amorphous InGaZnO4 cooled from the melt at 3 K/ps, Zn atom (bonded to 4 O; 3.62 Å from the defect) at an O vacancy (charge 0; the missing O was bonded to 1 In, 1 Ga and 2 Zn; nearest metals Ga at 1.5 Å, Zn at 1.5 Å, In at 2.2 Å, Zn at 2.5 Å and Zn at 3.6 Å)
functional: r²SCAN
remark: not checked against measurements; a learned potential made the glass; with the core hole its sign may differ
initial-state Zn 1s binding-energy shift (relative to its element's mean in the defect-free film): -0.04 eV
initial-state Zn 1s binding-energy shift (relative to the same atom without the defect): -0.01 eV